| Compound | Symmetry | System | Theory | Remark | Result |
|---|---|---|---|---|---|
| V11Ru | C2/m, No. 12 | Hf_V (site 3 of 5), 1 in 22 | LDA | doubtful: it includes the strain energy of another functional's geometry | substitution energy E_sub 0.9 eV |
| InGa2BNP3 | P1, No. 1 | - | TPSS | - | harmonic average of the effective mass of holes over crystal directions 0.395 m0 |
| Hf2Ni2AlSb | Fdd2, No. 43 | Sc_Hf, 1 in 8 | HSE | doubtful: it includes the strain energy of another functional's geometry | substitution energy E_sub 0.3 eV |
| NiCo2Ge2 | P-6m2, No. 187 | Pd_Ni, 1 in 6 | r²SCAN | not the ground state | substitution energy E_sub 0.8 eV |